Simulation summary

With LAK, we obtain for tetragonal LiGaO<sub>2</sub> (lithium gallium oxide) (P4/mmm) (uniaxial strain ε = -0.8% along [001]) (remark: doubtful) a hole effective mass m<sub>h</sub>* harmonically averaged over directions of 1.287 m₀.
With TPSS, we obtain for rhombohedral Li<sub>2</sub>NbS<sub>6</sub>Ta (R3) a hole effective mass m<sub>h</sub>* harmonically averaged over directions of 0.697 m₀.
Calculations on tetragonal HfZrO<sub>4</sub> (HZO) (P-4m2) (under uniaxial strain of +3% in the [001] direction, other dimensions fixed) with PBE (remark: doubtful) yield a hole effective mass m<sub>h</sub>* harmonically averaged over directions of 1.329 m₀.
With AM05, we obtain for monoclinic N<sub>8</sub>Si<sub>5</sub>Zr (Pm) (lattice fixed to that of GeSi<sub>5</sub>N<sub>8</sub>) a hole effective mass m<sub>h</sub>* harmonically averaged over directions of 1.165 m₀.